DFT results

formula & symmetry & case & method & remark & result & measured \\
\hline
PbSn$_2$SSe$_2$ & P-3m1 & - & TPSS & - & calculated energy gap 0.00 eV & - \\
alpha-BeO & - & -0.8% uniaxial strain along [0001] & DFT-PBEsol & without LO-TO splitting & highest phonon wavenumber at q = 0 (without LO–TO splitting) 875 cm^-1 & unstrained BeO (bromellite, P63mc): highest zone-centre phonon 1097 cm⁻¹ (Raman) \\
Pb$_2$ZrSnSe$_6$ & Cm & - & PET-OMat-S (machine-learned potential) & - & cell volume per atom 35.4 A^3/atom & - \\
ordered Sc$_{0.75}$Al$_{0.25}$N & Cmmm & - & DFT-PBEsol & doubtful: the gap is so narrow that the bands may be crossed or inverted & calculated energy gap 0.14 eV & - \\
LiInSe$_2$ & P-4m2 & - & DFT-PBEsol & - & cell volume per atom 25.6 A^3/atom & - \\
ordered W$_{0.5}$Mo$_{0.5}$N & P-6m2 & +1.2% biaxial strain in the (0001) plane & DFT-PBEsol & - & strain perpendicular to the (0001) plane -0.673 % & - \\
In5P3As2 & R3m & - & vdW-DF-C09 & - & cell volume per atom 27.1 A^3/atom & - \\
AlBAs$_2$ & P-6m2 & - & vdW-DF-cx & - & cell volume per atom 25.9 A^3/atom & - \\
ordered AlAs$_{0.5}$Sb$_{0.5}$ & R3m & - & PET-OMat-S (machine-learned potential) & without LO-TO splitting & highest phonon wavenumber at q = 0 (without LO–TO splitting) 349 cm^-1 & - \\
NaZnAs & P4/nmm & +0.75% biaxial strain in the (001) plane & DFT (LDA) & - & calculated direct gap E$_g$,dir 0.572 eV & - \\
Hf1 O6 Pb2 Ru1 & #12 & - & PW91 & doubtful: it includes the strain energy of another functional's geometry & ΔE$_f$ -1.87 eV atom⁻¹ & - \\
NiAs-type SnCu & - & +2.25% uniaxial strain along [0001] & PBE+SOC & - & mean density of states in a window of roughly ±0.2 eV centred on E$_F$ 0.341 states/eV per atom; mean Fermi velocity ⟨v$_F$⟩ 10.62 10⁵ m/s & - \\